Calculated properties

MgF2·2H2O (C2/m, #12) by r2SCAN+rVV10 -> mean Bader charge (Mg) 1.79 e, mean Bader charge (O) -1.31 e, mean Bader charge (H) 0.65 e, mean Bader charge (F) -0.88 e
Mg4P2O (I4/mmm, #139) by r2SCAN meta-GGA -> mean Bader charge (Mg) 1.68 e, mean Bader charge (P) -2.45 e, mean Bader charge (O) -1.82 e